compound	symmetry	system	functional	remark	result
ZrPd2Al5	I4/mmm	(100) surface, 4.1 Å film	optB88-vdW	-	E_vac − EF 4.14 eV
Pd5AuAl6	P2/m, No. 10	Ag-on-Pd substitution (site 2 of 3), 1 in 20	r2SCAN+SOC	-	density of states N(E) averaged over approximately EF ± 0.4 eV 0.263 states/eV per atom
AuAgF6	P312, No. 149	Cd-on-Ag substitution, 1 in 6	MACE-MPA-0 (machine-learned potential)	-	substitution energy -2.81 eV
La3Zn8In3	C2/m	-	r²SCAN	-	lattice parameter along the a axis 14.35 angstrom; b-axis length 9.707 angstrom; c-axis lattice parameter 4.506 angstrom
IrIn2(101) surface	I4/mcm, No. 140	10.7 Å film	r2SCAN+rVV10	-	density of states N(E) averaged over approximately EF ± 0.2 eV 0.357 states/eV per atom
Sc5Si3	P63/mcm, No. 193	In-on-Si substitution, 1 in 12	rMS-RPBEl	-	density of states N(E) averaged over approximately EF ± 0.4 eV 0.640 states/eV per atom
V5Cr4Ni(101) surface	P4/mmm, No. 123	8.5 Å film	PET-OMat-S (machine-learned potential)	-	surface energy 2.92 J m⁻²
La2Ir3Ga	R-3m, No. 166	neutral La vacancy, 24-atom cell, from the pure elements	PBEsol	-	formation energy 2.62 eV
Y6TaO12	R-3, No. 148	S-on-O substitution (next to 4 Y), 8.33% S	PBEsol	-	density of states N(E) averaged over approximately EF ± 0.4 eV 0.171 states/eV per atom
BeHg4Te5	Cm, No. 8	-	PBEsol	-	B0 44 GPa
IrCo7	Fm-3m, No. 225	neutral Co vacancy (next to 10 Co and 2 Ir), 32-atom cell, Ir-rich	HSE06	doubtful: it includes the strain energy of another functional's geometry	formation energy 1.55 eV
Pd4NiCuSn2	Pmmm, No. 47	Pt-on-Pd substitution (site 1 of 3), 12.5% Pt	HSE06	-	density of states N(E) averaged over approximately EF ± 0.4 eV 0.283 states/eV per atom
SrIr2CuGa4	R-3m, No. 166	-	HSE06	-	calculated Eg 0.00 eV
Hf5In3	P4/mmm, No. 123	-	BLYP	doubtful: it includes the strain energy of another functional's geometry	heat of formation -0.04 eV atom⁻¹
KRhF6(11-20) surface	R-3m, No. 166	3.8 Å film	PBEsol	-	E_vac − EF 7.57 eV
AtBr2Cl	Cmc21, No. 36	-	rVV10	-	calculated Eg 0.82 eV